- amorphous InGaZnO4, O atom (bonded to 3 In and 1 Zn; 3.54 Å from the defect) at an O vacancy holding one H (charge +1; as H on metal; the missing O was bonded to 1 In, 1 Ga and 1 Zn; nearest metals Zn at 1.9 Å, Ga at 2.0 Å, In at 2.2 Å, Ga at 2.6 Å and Ga at 2.9 Å): LAK on r2SCAN geometries (remark: such values missed their lab check; a learned potential made the glass) C_Q (e²qQ/h) of ¹⁷O 2.05 MHz